Au2S3I in R-3m, neutral Au vacancy (6-fold site), 24-atom cell, from the pure elements | PET-MAD-S 1.6 (machine-learned potential) | ΔEf -0.27 eV
Li4Zn4As3P in P-43m, no. 215, neutral Li_Zn, 24-atom cell | PBEsol (remark: doubtful) | M_tot per cell 0.354 μ_B | max. atomic spin moment ms 0.026 μ_B
rock-salt TaC in Fm-3m | WC | DOS within ~0.2 eV of EF 0.321 states/eV per atom | ⟨vF⟩ 9.426 10⁵ m/s
WMoSeTe3 in P3m1, no. 156, As_Te (site 2 of 3), 1 in 12 | PET-OMAD-S (machine-learned potential) (remark: doubtful: it includes the strain energy of another functional's geometry) | substitutional energy 0.28 eV
Mo2GaC MAX phase in P63/mmc, neutral Mo vacancy, 32-atom cell, from the pure elements | PET-OMat-S (machine-learned potential) | ΔEf 1.17 eV
dipalladium silicide in P31m, no. 157, Al_Si (site 2 of 2), 1 in 9 | PBE | unit-cell parameter a 6.523 angstrom | lattice constant c 3.553 angstrom | average distance from the dopant site to its 9 nearest neighbors 2.540 angstrom | ΔV/V (per-atom volumes) 0.620 %
Ge2Si3 in Cm, no. 8, neutral V_Ge (next to 4 Si), 30-atom cell | PBEsol | computed energy separation between the highest filled and lowest empty states 0.000 eV
Sc2PdCdZn2 in Amm2, no. 38 | PBE+rVV10L (remark: doubtful: the average over energy may be far from the value at the Fermi level itself, and can even change the other way) | DOS within ~0.4 eV of EF 0.810 states/eV per atom
CsCNS in Pnma, no. 62, Ga_C, 1 in 8 | PBEsol | M_tot per cell 1 μ_B | max. atomic spin moment ms 0.542 μ_B
TiGe2O6 in C2 | SCAN (remark: doubtful: it includes the strain energy of another functional's geometry) | formation energy from the elements -2.24 eV atom⁻¹
WMoSe2Te2 in P3m1, no. 156, neutral W_Se (next to 3 W), 24-atom cell | PBE | computed maximum gap around the Fermi energy 0.355 eV | computed energy separation between the highest filled and lowest empty states 0.000 eV
Li2Si in R-3m, no. 166, Ag_Li (13-fold site), 6.25% Ag | r2SCAN | unit-cell parameter a 4.349 angstrom | lattice constant c 18.48 angstrom | average distance from the dopant site to its 13 nearest neighbors 2.975 angstrom | ΔV/V (per-atom volumes) 0.881 %